Calculated properties

Ni7Al6Si2 in No. 166 / r2SCAN / density 5.81 g cm⁻³ / signed distance to the hull of all other phases (positive above) 45 meV atom⁻¹ / crystal binding energy relative to isolated atoms 4.81 eV per atom / DOS at the Fermi level 0.32 per eV per atom
V2Si2O8(OH)2·H2O in P21212 / r²SCAN+U+rVV10 / volume 10.5 Å3/atom
Tb2MgNi2 in No. 127 / r2SCAN / volume 20.1 Å3/atom
Cs2Cd3S4 in No. 72 / r2SCAN / density 4.53 g cm⁻³ / signed distance to the hull of all other phases (positive above) 22 meV atom⁻¹ / crystal binding energy relative to isolated atoms 2.86 eV per atom